First-principles data

crystal, system, method, remark, mean internuclear distance r of the bonds taking part in the stretch [Å]
Q³ α-cristobalite SiO2(101) surface (4.9 SiOH nm⁻²), "band of the Si-O stretch of O bonded to Hf and Si (mixed with the bend of OH bonded to Si; the higher in wavenumber of 2 such; one mode per cell) at the reacting site after the step Hf-O-H* + SiH(NMe2)3 → Hf-O-SiH(NMe2)2* + HNMe2 (earlier: HfCl4 binds at O-H and loses Cl as HCl, then H2O replaces the grafted group's Cl with OH, releasing HCl (three times)), 1.6 nm² cell", PBEsol, the product may have lower forms, 1.615